Calculated properties

Q: What does HSE06 on r2SCAN geometries give for a Ga atom (bonded to 4 O; to 5 O without the defect; 3.81 Å from the defect) at interstitial H (charge +1; as a hydroxyl; nearest metals Ga at 2.3 Å, Zn at 2.6 Å, In at 2.8 Å, In at 2.9 Å and In at 3.0 Å) in non-crystalline InGaZnO₄ (remark: such values missed their lab check; a learned potential made the glass; includes a lasting rearrangement of the glass)?
A: The C_Q (e²qQ/h) of ⁷¹Ga is 26.8 MHz.